Calculated properties

[r2SCAN+rVV10] Mo(110)-(2×1)-O (θ = 1/2, 3-fold hollow sites), surface O atom (bonded to 3 Mo, and to Al of the adsorbate; 0.2 Å above the adsorbate-free surface's top heavy atom; one of 2 alike) beside reacted AlMe2Cl (split into CH3AlCl (on Mo and O) and CH3 (on Mo)), adsorbate coverage of 0.89 per nm² (remark: other products may be lower): length of the shortest oxygen–molybdenum bond = 2.07 Å, largest bond length d(O–Mo) = 2.30 Å, O–Al bond length to the adsorbate = 1.81 Å